First-principles data

Task: estimate the r2SCAN meta-GGA result for ordered Sb₂Se₂.₅S₀.₅ in Pmn2₁, no. 31 (remark: doubtful: it includes the strain energy of another functional's geometry).
Answer: energy of mixing from Sb2Se3 and Sb2S3 in the Pnma structure 0.803 meV/atom

Task: estimate the PBE0 result for Sb2Se2S in Pnma (remark: doubtful: it includes the strain energy of another functional's geometry).
Answer: energy of mixing from Sb2Se3 and Sb2S3 in the Pnma structure -5.659 meV/atom